{"formula": "the gas-phase dissociation Rh(allyl)3⁻ (rearranged) → Rh(allyl)2 + allyl⁻", "xc": "ωB97M-V//ωB97X-D3(BJ)", "remark": "not checked against measurements", "dissociation energy D_0 [eV]": 1.63}
{"formula": "amorphous In-Zn oxide (In:Zn = 1:3)", "case": "Zn atom (bonded to 4 O; 3.15 Å from the defect) at an O vacancy holding two H (charge 0; as two H on metals; the missing O was bonded to 2 In and 2 Zn; nearest metals Zn at 1.9 Å, Zn at 2.3 Å, In at 2.4 Å, In at 2.6 Å and Zn at 2.7 Å)", "xc": "HSE06 on r2SCAN geometries", "remark": "such values missed their lab check; a learned potential made the glass; includes a lasting rearrangement of the glass", "⁶⁷Zn quadrupolar coupling constant C_Q [MHz]": 20.8}
{"formula": "CNH2 adsorbed on Si-terminated NiSi2(111)", "xc": "rev-vdW-DF2", "remark": "this method missed its lab check", "E_f [CH4(g)/NH3(g)/H2(g) reference] [eV]": 2.49}
{"formula": "91°-misoriented asymmetric (9 -1 2)/(0 1 -5) grain boundary in C11b-phase WSi2", "xc": "PBEsol + Landauer transport", "remark": "the same calculation in r2SCAN missed its lab check on pure metals' clean boundaries; a lower structure may exist; sensitive to the cell, as the crystal has few channels", "AR [fΩ m²]": 12.1, "mean electron reflectivity seen from the (9 -1 2) grain [%]": 61.4, "mean electron reflectivity seen from the (0 1 -5) grain [%]": 68.2, "Landauer G/A [×10¹⁵ S/m²]": 0.05360}